Computed values

With r²SCAN, we obtain for the (100) surface of Mg-In-Ga compound Mg7In2Ga2 (C2/m, No. 12) (slab thickness = 3.4 Å) a D(E) averaged from about 0.2 eV below to about 0.2 eV above E_F of 0.588 states/eV per atom. Calculations on Ti2Si (titanium silicide) (P-62m, No. 189) with DFT-LDA yield a D(E) averaged from about 0.2 eV below to about 0.2 eV above E_F of 0.608 states/eV per atom. Calculations on the (10-10) surface of Pd-Cu-Ga compound Pd4Cu3Ga2 (P-3m1, No. 164) (slab thickness = 3.6 Å) with HSE (remark: doubtful) yield a D(E) averaged from about 0.2 eV below to about 0.2 eV above E_F of 0.208 states/eV per atom. Calculations on the (101) surface of Nb-Pt compound Nb2Pt (I4/mcm, No. 140) (slab thickness = 6.0 Å) with r2SCAN+D3(BJ)-ATM+SOC yield a D(E) averaged from about 0.2 eV below to about 0.2 eV above E_F of 1.056 states/eV per atom. Calculations on SrLa2Ag (P4mm) with v2-sregTM yield a D(E) averaged from about 0.2 eV below to about 0.2 eV above E_F of 1.318 states/eV per atom. Calculations on the (11-20) surface of InTeS2 (R-3m, No. 166) (slab thickness = 13.2 Å) with BLYP yield a D(E) averaged from about 0.2 eV below to about 0.2 eV above E_F of 0.280 states/eV per atom. With HSE, we obtain for a (001)-oriented slab of Mg-Pd-Sn compound Mg2Pd4Sn3 (film thickness ca. 9 Å, {0001} surface in the underlying hexagonal setting) a D(E) averaged from about 0.2 eV below to about 0.2 eV above E_F of 0.580 states/eV per atom. With TM, we obtain for PdIn (P213) (remark: doubtful) a D(E) averaged from about 0.2 eV below to about 0.2 eV above E_F of 0.292 states/eV per atom. Calculations on ordered Mg2.5Zn0.5Ag2 (P4/mmm, No. 123) with GGA-PBEsol yield a D(E) averaged from about 0.2 eV below to about 0.2 eV above E_F of 0.253 states/eV per atom. With WC, we obtain for MoSi2-type AlAu2 a D(E) averaged from about 0.2 eV below to about 0.2 eV above E_F of 0.239 states/eV per atom and an average v_F of 11.56 10⁵ m/s. With r²SCAN, we obtain for the (110) surface of La-Y-Ni-Cu compound LaYNiCu (F-43m, No. 216) (slab thickness = 4.9 Å) a D(E) averaged from about 0.2 eV below to about 0.2 eV above E_F of 0.759 states/eV per atom. With HSE, we obtain for the (11-20) surface of ordered Hf0.75Ti0.25As (P3m1, No. 156) (slab thickness = 5.6 Å) a D(E) averaged from about 0.2 eV below to about 0.2 eV above E_F of 0.312 states/eV per atom.